Computed values

rhombohedral Ag6Al (space group R-3, No. 148) by DFT (r2SCAN) → real part of the dielectric function at 633 nm -17, ε″(633 nm) 3.6
monoclinic Cs2CrSe2S (space group C2/c, No. 15) by r2SCAN+rVV10 shifted to the HSE06 gap → long-wavelength index of refraction 2.59, electronic contribution to the dielectric constant 6.73, n(589 nm) 2.72, long-wavelength Δn 0.596, birefringence Δn at 589 nm 0.416, optical absorption edge at 1 μm⁻¹ (direct transitions only) 0.85 eV
Na2LiUO4 (space group I4/mmm) by r2SCAN+U shifted to the HSE06 gap → n_o(589 nm) 1.83, real part of the refractive index for E ∥ c at 589 nm 1.94
cubic BaCuGa (space group P2_13, No. 198) by DFT (r2SCAN) → nearest-neighbour bond length d(Cu–Ga) 2.43 angstrom, nearest-neighbour bond length d(Ba–Cu) 3.10 angstrom
Pt5ZnAl2 (space group Cmmm) by DFT (r2SCAN) → real part of the dielectric function at 633 nm 0.92, ε″(633 nm) 26
monoclinic Sr2LaMoO6 (space group C2/m, No. 12) by r2SCAN+U → mean Mo spin moment together with the spin it induces in its surroundings 1 μ_B
Cs2TiO3 (space group Cmcm) by DFT (r2SCAN) → computed E_g^dir 3.98 eV
BaAuGa2Ge (space group I-4m2) by DFT (r2SCAN) → volume per atom 23 Å3/atom
monoclinic Rb3HfS3 (space group C2/m, No. 12) by r2SCAN+rVV10 shifted to the HSE06 gap → real part of the refractive index at 589 nm with the electric field 15° off the a axis 1.44, n (E ∥ b, λ = 589 nm) 2.03, RI at 589 nm (27° from the c axis) 2.35
hexagonal YZrRh (space group P-62m, No. 189) by DFT (r2SCAN) → volume-specific absorption cross-section σ_abs/V of a small sphere in H₂O (400–700 nm) 14 μm²/μm³, volume-specific absorption cross-section σ_abs/V of a small sphere in H₂O (700–1350 nm) 6.3 μm²/μm³
orthorhombic RePOCl8 (space group Pnma, No. 62) by r2SCAN+rVV10 → principal EFG component V_zz at the Re site -27.6 ×10²¹ V/m², electric field gradient asymmetry η at the rhenium nucleus 0.73, Re quadrupolar coupling constant C_Q (absolute value) 1296 MHz, maximum rhenium nuclear quadrupole resonance (NQR) frequency 359 MHz, principal EFG component V_zz at the P site -4.46 ×10²¹ V/m², electric field gradient asymmetry η at the phosphorus nucleus 0.12
orthorhombic calcium niobium oxynitride (CaNbO2N) (space group Pmc2_1, No. 26) by hybrid DFT (HSE06) → computed E_g^dir 2.98 eV, computed band gap in the presence of spin-orbit coupling 2.76 eV [expt.: CaNbO2N (perovskite, Pnma): band gap = 2.0 eV]